Computed values

amorphous InGaZnO4 of low density (5.53 g/cm³), O atom (bonded to 1 In, 1 Ga and 2 Zn; 3.75 Å from the defect) at interstitial H (charge +1; as a hydroxyl; nearest metals Zn at 2.3 Å, Ga at 2.5 Å, In at 2.6 Å, Zn at 2.8 Å and In at 2.9 Å) by HSE06 on r2SCAN geometries (remark: such values missed their lab check; a learned potential made the glass) → C_Q (e²qQ/h) of ¹⁷O 3.08 MHz